Calculated properties

Zr5BSb3 (space group P63/mcm) / r2SCAN+rVV10 / E_f: -0.92 eV per atom
GdNaRb2Cl6 (space group I4/m), anion: Cl, start: crystal / r²SCAN (remark: the crystal is unstable) / reaction energy for hydrolysis to HCl: 0.15 eV per H₂O
CuKSe (space group P-6m2) / r²SCAN / mass density: 4.17 g/cm3 / E_compound − E_competing phases: 12 meV/atom
Al3BeB5 (space group P-62m) / PBE / mass density: 2.97 g/cm3 / E_compound − E_competing phases: 79 meV/atom / cohesive energy (E_coh): 5.00 eV per atom / electronic DOS g(E_F): 0.15 per eV per atom